hybrid DFT (HSE06) predicts that Y3GaSe4S2 (space group P1) (+3.6% biaxial strain in the (001) plane, other dimensions held) has a calculated Eg^dir of 2.672 eV.

DFT (PBEsol) gives Ba3SrRh2O9 (space group P-3m1) (at 6 GPa) a N(E) within ~0.4 eV of EF of 0.468 states/eV per atom, a spin polarization P close to the Fermi level of -23.04 % and a max. atomic spin moment ms of 1.057 μ_B.

PBE0-1/3 predicts that Cd3HgTeSe3 (space group No. 160) has a calculated Eg^dir of 2.049 eV.

DFT (r2SCAN) gives Co7Ti (space group No. 187) (remark: doubtful) a D_calc of 8.586 g/cc, an average nearest-neighbor distance of 2.465 angstrom, a unit-cell parameter a of 5.015 angstrom, a c-axis lattice parameter of 4.089 angstrom and an average distance from the Co site to its 12 nearest neighbors of 2.504 angstrom.

DFT (PBEsol) predicts that RuKO3 (space group No. 14) has a formation energy per atom of -1.24 eV atom⁻¹.

DFT (r2SCAN) predicts that Mo2RhCu5 (space group Amm2) has a N(E) within ~0.2 eV of EF of 0.720 states/eV per atom.

DFT (r2SCAN) gives Cu2LaO4 (space group No. 88) an average volume per atom of 12.0 A^3/atom.

HISS predicts that Sc4As3S (space group Cmmm) has an average volume per atom of 19.6 A^3/atom.

r²SCAN+rVV10 gives Al2Ge2TeSe (space group P2/m) a D_calc of 4.278 g/cc, an average nearest-neighbor distance of 2.479 angstrom, a unit-cell parameter a of 6.839 angstrom, a unit cell dimension b of 3.963 angstrom, a c-axis lattice parameter of 11.89 angstrom and a β angle of the conventional unit cell of 102.2 degrees.

SevenNet-l3i5 (machine-learned potential) predicts that Pb7S5Se2 (space group No. 166) has a G_VRH of 23.82 GPa, an E_VRH of 61.77 GPa, a single-crystal elastic constant C11 of 80.43 GPa, a single-crystal elastic constant C12 of 30.62 GPa, a single-crystal elastic constant C13 of 40.52 GPa and a single-crystal elastic constant C33 of 70.94 GPa.

DFT (r2SCAN) predicts that CdScMg2 (space group No. 139) has a D_calc of 3.926 g/cc, an average nearest-neighbor distance of 3.019 angstrom, a unit-cell parameter a of 5.004 angstrom, a c-axis lattice parameter of 13.92 angstrom and an average distance from the Cd site to its 8 nearest neighbors of 3.001 angstrom.

DFT (r2SCAN) gives MnCr2ZrO8 (space group No. 8) (lattice parameters set to TiCr2MnO8 values) a net magnetic moment μ of 0.58 μB per atom.